First-principles data

bare Rh(111) surface, Si atom (bonded to N and 3 C; one of 2 alike) of intact adsorbed SiMe3(NHSiMe3), coverage 1.01 per nm²; RPBE ΔSCF on r2SCAN+rVV10 geometries (remark: not checked against measurements; at best metastable, as a reacted form is lower); core-level Si 2p3/2 binding-energy shift (relative to Si bonded to N and 3 C in gaseous SiMe3(NHSiMe3), after adding the adsorbate-free surface's work function) -0.59 eV
anatase TiO2 with 6 Ti replaced by Zr in a supercell of 8 formula units, one quasi-random cell, stress-free, space group P-1, the ideal anatase cell's axes a ≤ b, single domain at 0 K and fixed strain; LDA (remark: the same calculation in r2SCAN+rVV10 missed its lab check); Tr(ε_static)/3 20.5; static dielectric tensor component ε_aa 22.0; b-axis static k value 23.9; ε_c(0) 15.7